Formula  System  Functional  Remark  Result
amorphous HfO2 on monolayer WS2  O atom (bonded to 3 Hf at 2.00 to 2.11 Å; 3.8 Å from the defect's centre; 4.4 Å into the amorphous HfO2 from the interface) at an O dangling bond (backed by three Hf) (charge -1; 2.0 Å into the amorphous HfO2 from the interface) in a stack  PBEsol ΔSCF on HSE06+D3(BJ) geometries  atoms' shifts narrowly missed their lab check; one small model of the interface  O 1s chemical shift relative to the same atom in the absence of the defect -0.29 eV; initial-state part of the defect-induced O 1s BE shift (same atom, with vs. without the defect) -0.29 eV; core-hole screening contribution to the O 1s shift with respect to the same atom in the absence of the defect 0.00 eV
SiO$_2$ on InGaZnO$_4$ (both amorphous)  O atom (bonded to 2 In at 1.97 to 2.01 Å and 1 Zn at 1.98 Å; 3.7 Å from the defect's centre; 1.0 Å into the amorphous InGaZnO4 from the interface) at an O vacancy with added H (charge +2; spin moment 1 μB; 1.4 Å into the amorphous InGaZnO4 from the interface) in a stack  HSE06 ΔSCF  atoms' shifts narrowly missed their lab check; one small model of the interface; the mean of any spin-split line; includes a wider rearrangement of the stack; atoms move off their sites; the passivant doesn't stay bonded at the defect  O 1s chemical shift relative to the same atom in the absence of the defect 0.35 eV
amorphous 2:2:1 indium-gallium-zinc oxide  O atom (of a hydroxyl; neighbours Zn at 2.04 Å (which has 5 O), In at 2.23 Å (6 O), In at 2.38 Å (7 O); H at 0.970 Å; 0.97 Å from the defect) at interstitial H (charge +1; as a hydroxyl; nearest metals In at 2.5 Å, In at 2.7 Å, In at 2.7 Å, In at 2.7 Å and Zn at 2.7 Å)  HSE06 ΔSCF on r2SCAN geometries  a learned potential made the glass; includes a lasting rearrangement of the glass; without the cell's charged background, about 0.2 eV higher per unit of positive charge  O 1s core-level shift (CLS) from the mean O binding energy in the pristine film 1.05 eV
a-InGaZnO$_4$ at a low density of 5.53 g/cm³  O atom (neighbours Ga at 1.82 Å (which has 4 O), Ga at 1.83 Å (4 O), In at 2.10 Å (5 O)), defect-free, melt-quenched sample 8  r2SCAN ΔSCF  not checked against measurements; a learned potential made the glass  O 1s core-level shift (CLS) from the mean O binding energy in the pristine film 0.32 eV